anisotropic Eliashberg theory in r2SCAN gives Cu5AgBe4 (P4/m) (spin-orbit: if heavy) a superconducting temperature by anisotropic Eliashberg theory in r2SCAN, with any correction for spin-orbit coupling of 0.2 K.

anisotropic Eliashberg theory in r2SCAN predicts that MgAl3 (P4/mmm) (spin-orbit: if heavy) has a superconducting temperature by anisotropic Eliashberg theory in r2SCAN, with any correction for spin-orbit coupling of 0.7 K.

anisotropic Eliashberg theory in r2SCAN predicts that Sc5GeS4 (I4/m) has a superconducting temperature by anisotropic Eliashberg theory in r2SCAN, with any correction for spin-orbit coupling of 0.5 K.

anisotropic Eliashberg theory in r2SCAN gives CuBe4 (P21/m) a superconducting temperature by anisotropic Eliashberg theory in r2SCAN, with any correction for spin-orbit coupling of 1.6 K.

anisotropic Eliashberg theory in r2SCAN gives ScIn2S4 (Imma) (spin-orbit: if heavy) a superconducting temperature by anisotropic Eliashberg theory in r2SCAN, with any correction for spin-orbit coupling of 11.0 K.

anisotropic Eliashberg theory in r2SCAN gives NbAl5 (P-62c) (spin-orbit: if heavy) a superconducting temperature by anisotropic Eliashberg theory in r2SCAN, with any correction for spin-orbit coupling of 13.4 K.

anisotropic Eliashberg theory in r2SCAN predicts that Ti3ON (Imm2) (spin-orbit: if heavy) has a superconducting temperature by anisotropic Eliashberg theory in r2SCAN, with any correction for spin-orbit coupling of 6.7 K.

anisotropic Eliashberg theory in r2SCAN gives CuBe (P213) (spin-orbit: if heavy) a superconducting temperature by anisotropic Eliashberg theory in r2SCAN, with any correction for spin-orbit coupling of 6.4 K.

anisotropic Eliashberg theory in r2SCAN gives Mg2AlN2 (P-3m1) (spin-orbit: if heavy) a superconducting temperature by anisotropic Eliashberg theory in r2SCAN, with any correction for spin-orbit coupling of 0.0 K.

anisotropic Eliashberg theory in r2SCAN predicts that Mo2Si2P5 (R3m) (spin-orbit: if heavy) has a superconducting temperature by anisotropic Eliashberg theory in r2SCAN, with any correction for spin-orbit coupling of 0.0 K.

anisotropic Eliashberg theory in r2SCAN gives RhGa5 (I4/mcm) (spin-orbit: if heavy) a superconducting temperature by anisotropic Eliashberg theory in r2SCAN, with any correction for spin-orbit coupling of 6.7 K.

anisotropic Eliashberg theory in r2SCAN gives CuTi2BSe2 (P3m1) (spin-orbit: if heavy) a superconducting temperature by anisotropic Eliashberg theory in r2SCAN, with any correction for spin-orbit coupling of 0.0 K.

anisotropic Eliashberg theory in r2SCAN gives Sc4CON2 (R-3m) (spin-orbit: if heavy) a superconducting temperature by anisotropic Eliashberg theory in r2SCAN, with any correction for spin-orbit coupling of 1.1 K.

anisotropic Eliashberg theory in r2SCAN predicts that NbB2 (I41/amd) (spin-orbit: if heavy) has a superconducting temperature by anisotropic Eliashberg theory in r2SCAN, with any correction for spin-orbit coupling of 9.8 K.

anisotropic Eliashberg theory in r2SCAN predicts that AlB2-type MgB2 (spin-orbit: if heavy) has a superconducting temperature by anisotropic Eliashberg theory in r2SCAN, with any correction for spin-orbit coupling of 38.6 K.

anisotropic Eliashberg theory in r2SCAN gives Ti2NbGaH (P4/mmm) (spin-orbit: if heavy) a superconducting temperature by anisotropic Eliashberg theory in r2SCAN, with any correction for spin-orbit coupling of 14.2 K.